Simulation summary

Q: What does r2SCAN+rVV10 give for Cs2S3 (Cmc21)?
A: The distance to the next valence band is 0.00 eV.

Task: estimate the r²SCAN result for AlAuHf (F$\bar{4}$3m).
Answer: distance to the next valence band 0.00 eV

Q: What does r²SCAN give for As$_{4}$Bi$_{6}$O$_{20}$Zn (P1)?
A: The distance to the next valence band is 0.02 eV.

Q: What does r²SCAN give for Ag$_{2}$BaF$_{8}$Sn (P2/m)?
A: The distance to the next valence band is 0.34 eV.

Q: What does r²SCAN give for AgF$_{7}$In$_{2}$ (R$\bar{3}$m)?
A: The distance to the next valence band is 0.00 eV.

Task: estimate the r²SCAN result for ClO$_{4}$PbRe (Pmn2$_{1}$).
Answer: distance to the next valence band 0.14 eV

Q: What does r²SCAN give for O$_{5}$Ta$_{2}$ (Pbam)?
A: The distance to the next valence band is 0.00 eV.

Q: What does r²SCAN give for AlCaF$_{5}$ (Immm)?
A: The distance to the next valence band is 0.05 eV.

Q: What does r²SCAN give for AtK$_{5}$O$_{6}$ (C2/m)?
A: The distance to the next valence band is 0.00 eV.

Q: What does r2SCAN+rVV10 give for F$_{8}$GaRbSn$_{2}$ (P$\bar{1}$)?
A: The distance to the next valence band is 1.01 eV.

Task: estimate the r²SCAN result for NiPtSn$_{2}$Zr$_{2}$ (Pm).
Answer: distance to the next valence band 0.01 eV

Q: What does r2SCAN+rVV10 give for SrPrCuTe3 (Cmcm)?
A: The distance to the next valence band is 0.00 eV.

Task: estimate the r²SCAN result for Ba$_{4}$O$_{36}$Si$_{12}$Sn$_{3}$Ti (P312).
Answer: distance to the next valence band 0.10 eV

Task: estimate the r2SCAN+rVV10 result for C16H16O6 (P-1).
Answer: distance to the next valence band 1.14 eV

Q: What does r2SCAN+rVV10 give for Br$_{5}$Cs$_{4}$K (I4/mmm)?
A: The distance to the next valence band is 0.00 eV.

Task: estimate the r²SCAN result for Na2HgPdF6 (P1).
Answer: distance to the next valence band 0.18 eV

Q: What does r2SCAN+rVV10 give for Cl$_{6}$Cs$_{2}$KLa (P2$_{1}$/c)?
A: The distance to the next valence band is 0.00 eV.

Task: estimate the r²SCAN result for CaSiF6 (Fm-3m).
Answer: distance to the next valence band 0.00 eV

Task: estimate the r2SCAN+rVV10 result for Ag$_{5}$Br$_{2}$PSe$_{4}$ (Amm2).
Answer: distance to the next valence band 0.08 eV

Task: estimate the r2SCAN+rVV10 result for Ba$_{2}$Cd$_{2}$O$_{2}$SSe (P3m1).
Answer: distance to the next valence band 0.00 eV

Q: What does r2SCAN+rVV10 give for C$_{6}$H$_{3}$Br$_{3}$O$_{2}$ (P2$_{1}$2$_{1}$2$_{1}$)?
A: The distance to the next valence band is 0.00 eV.

Task: estimate the r²SCAN result for CaSO4 (I41/amd).
Answer: distance to the next valence band 0.03 eV

Q: What does r²SCAN give for CaHgSiO$_{4}$·H$_{2}$O (Cc)?
A: The distance to the next valence band is 0.09 eV.

Q: What does r2SCAN+rVV10 give for BBr$_{2}$CsF$_{4}$Pb (P$\bar{4}$m2)?
A: The distance to the next valence band is 1.13 eV.